First-principles data

We ran PBEsol on AsS$_{3}$Sb$_{3}$ (R3m) and found that its ΔH$_{f}$ is -0.07 eV atom⁻¹.
When AuPt (R$\bar{3}$m) is calculated with PBE, the calculated density is 19.53 g/cm^3, the mean nearest-neighbor separation is 2.848 Å, the a is 2.848 Å, the cell parameter along the c axis is 14.24 Å and the smallest separation between any gold atom and another atom is 2.848 Å.